DFT results

tetragonal hafnium oxide, (100) facet, 9.0 Å film by LDA (remark: doubtful: it includes the strain energy of another functional's geometry) -> surface energy σ 1.81 J/m^2
TiV3O8 (P2/m) by PBEsol -> magnetic moment per atom 0.25 μB per atom
NaGeNO (Pca2<sub>1</sub>), (100) facet, 8.4 Å film by PBEsol -> mean NN distance 1.888 Å, film thickness measured between the outermost atomic centers 6.872 Å, minimum nearest-neighbour distance 1.726 Å
strontiofluorite (strontium fluoride), neutral H<sub>i</sub> center, 24-atom cell by mBJ -> total spin magnetic moment of the cell 1 μB, maximum local spin moment 0.505 μB
WMo2Si6 (C222) by PBE -> lattice parameter along the a axis 4.620 Å, cell parameter along the b axis 7.996 Å, c-axis lattice parameter 6.625 Å, ρ<sub>calc</sub> 7.385 g cm⁻³, mean NN distance 2.571 Å, minimum nearest-neighbour distance 2.561 Å
SnPbGe<sub>2</sub>F<sub>8</sub> (P1) by rVV10 -> average distance between Pb and its 4 nearest neighbours 2.460 Å
ordered Ta<sub>0.2</sub>Nb<sub>0.8</sub>N (P-6m2), Ti<sub>Ta</sub> center, 1 in 4 by r2SCAN -> DOS near E<sub>F</sub> (about ±0.4 eV) 0.198 states/eV per atom
Tl<sub>2</sub>O (thallium(I) oxide) (R-3m), 2D sheet, 1 layer by r²SCAN+rVV10 -> IP 5.07 eV
PdSe (palladium(II) selenide) (P6<sub>3</sub>/mmc), (11-20) facet, 3.8 Å film by BLYP (remark: doubtful: it includes the strain energy of another functional's geometry) -> surface energy σ 0.14 J/m^2
LaAu<sub>2</sub>Si<sub>2</sub> (I4/mmm), under -1% of biaxial strain in the (001) plane by PBEsol -> DOS near E<sub>F</sub> (about ±0.4 eV) 0.265 states/eV per atom
ε-FeSi-type nickel monosilicide, (001) facet, 4.5 Å film by WC -> DOS near E<sub>F</sub> (about ±0.2 eV) 0.390 states/eV per atom
TiN (titanium nitride), (110) facet, 8.9 Å film by LDA -> WF 3.43 eV [expt.: TiN (Fm-3m): work function 4.6 eV]
ordered Pd<sub>2</sub>Ge<sub>0.5</sub>Si<sub>0.5</sub> (P-6) by PBEsol -> DOS near E<sub>F</sub> (about ±0.4 eV) 0.222 states/eV per atom
SeO2 (Pmc21), P substituting for O (site 1 of 3), 1 in 16 by LDA -> total spin magnetic moment of the cell 1 μB, maximum local spin moment 0.235 μB
W<sub>2</sub>MoS<sub>4</sub>Se<sub>2</sub> (Cm), 2D sheet, 1 layer by LDA -> m<sub>e</sub>* 0.49 m_0
hexagonal germanium dioxide, (0001) facet, 7.6 Å film by PBE0@PBE -> calculated E<sub>g</sub> (direct) 5.401 eV [expt.: bulk GeO2 (hexagonal, quartz type, P3121): band gap 6.6 eV]